According to DFT-PBEsol, BaPbWO6 in P312 has a total (electronic + ionic) dielectric constant of 26.4.
According to DFT (r2SCAN), Hf2Nb7 in C2/m has a mean interatomic distance between hafnium and its 8 nearest neighbouring atoms of 2.950 Å.
At the PET-OMat-S (machine-learned potential) level, BaFe2C2 in I4/mmm shows a lowest q = 0 optical phonon frequency ν_opt (minus sign if imaginary) of 85.69 cm⁻¹.
According to r2SCAN+rVV10, Mg6ZrSn in Amm2 (remark: doubtful) has a N(E) within ~0.2 eV of EF of 0.561 states/eV per atom.
According to r2SCAN+D3(BJ), CuAgCdGeS2Te2 in P1 (remark: doubtful: it includes the strain energy of another functional's geometry) has a mixing enthalpy with respect to C2 Cu2CdGeS2Te2 and C2 Ag2CdGeS2Te2 of 0.408 meV atom⁻¹.
At the SevenNet-0+D3(BJ) (machine-learned potential) level, HfSn3S3Se5 in P3m1 (uniaxially strained by +0.5% along [11-20]) shows an atomic volume of 23.8 Å3/atom.
According to PBEsol+U+SOC, rutile-type zirconium dioxide in P42/mnm has a calculated energy gap of 3.53 eV. Experiment gives ZrO2 (phase not stated) a band gap of 5.8 eV (gate oxide).
At the DFT-PBEsol level, CaLaPt2As2 in P-3m1 shows a formation energy from the elements of -1.16 eV per atom.